First-principles data

1. SrHgSn2 (Cmcm): AM05 average DOS within approximately ±0.2 eV of the Fermi level 0.327 states/eV per atom
2. beta1-Cu3Al (Fm-3m), +0.75% biaxial strain in the (110) plane: r²SCAN+D3(BJ) average DOS within approximately ±0.2 eV of the Fermi level 0.256 states/eV per atom, average Fermi velocity 12.26 10⁵ m/s
3. PdCoNi2Ge2 (P-6m2): rVV10 average DOS within approximately ±0.2 eV of the Fermi level 0.794 states/eV per atom
4. Pt5Cu (P-62m), +5.4% shear strain between [0001] and [1-100]: DFT (PBEsol) average DOS within approximately ±0.2 eV of the Fermi level 1.591 states/eV per atom, E(ε) − E(0) 5.797 meV atom⁻¹, shear stress 2.241 GPa
5. Al₅PdY (P4/mmm), uniaxial strain ∥ [100]: -1%: v2-sregTM average DOS within approximately ±0.2 eV of the Fermi level 0.312 states/eV per atom
6. Zn₂Ni₄IrCoC₂ (I4/mmm): r2SCAN meta-GGA average DOS within approximately ±0.2 eV of the Fermi level 0.591 states/eV per atom, Voigt–Reuss–Hill shear modulus 88.45 GPa, isotropic Young's modulus in the Voigt–Reuss–Hill (VRH) scheme 235.1 GPa, elastic stiffness coefficient c11 314.4 GPa, elastic stiffness coefficient c12 200.6 GPa, elastic stiffness coefficient c13 137.3 GPa
7. TiZr₄N₅ (C2/m): BLYP average DOS within approximately ±0.2 eV of the Fermi level 0.400 states/eV per atom
8. GdH3 (P63/mmc), -1% biaxial strain in the (0001) plane: PBEsol+SOC average DOS within approximately ±0.2 eV of the Fermi level 0.039 states/eV per atom, largest on-site spin moment 6.756 μB, maximum absolute local orbital moment 0.014 μB